Calculated properties

We ran r2SCAN on the (001) surface of Cr4SnS8 (space group F-43m) (15.0 Å film) (remark: doubtful) and found that its electron work function is 5.55 eV.
We ran HSE06 on Se substituting for B (7-fold site) in α-B (space group R-3m) (1 in 48) (remark: doubtful: it includes the strain energy of another functional's geometry) and found that its substitutional energy is 5.58 eV.
When Rb$_{2}$PdCl$_{3}$I (110) (space group Amm2, No. 38) (6.2 Å thick layer) is calculated with PBEsol, the ionization energy is 5.27 eV.
When BaCrS$_{2}$ (100) (space group P4/nmm, No. 129) (11.4 Å thick layer) is calculated with r2SCAN, the net spin moment is 1.00 μ_B/atom.
We ran r2SCAN on Cu5NiAl6 (space group P2/m) and found that its calculated density is 5.886 g cm⁻³, its mean nearest-neighbor separation is 2.519 angstrom, its a is 6.563 angstrom, its b-axis length is 2.922 angstrom, its c-axis lattice parameter is 8.329 angstrom and its angle β between the conventional lattice vectors a and c is 108.0 °.
When ScNbGe (001) (space group I4/mmm, No. 139) (14.8 Å thick layer) is calculated with r2SCAN, the surface energy σ is 1.01 J m⁻².
When the (100) surface of Mg2CdSe2Te (space group Cmc21) (13.0 Å film) is calculated with PBEsol+D3, the computed electronic band gap is 2.29 eV.
When Ag$_{4}$Al (space group I4/m, No. 87) is calculated with WC, the computed electronic band gap is 0.00 eV.